With GGA-PBEsol, we obtain for Sn_In (site 2 of 2) in tetragonal ordered In0.875Al0.125As [#119] (substitution level 1/14) (remark: doubtful) a substitution energy of 0.69 eV.
With LDA, we obtain for La_Ba in orthorhombic BaCa2Au2 [#36] (substitution level 1/6) (remark: doubtful: it includes the strain energy of another functional's geometry) a substitution energy of 0.16 eV.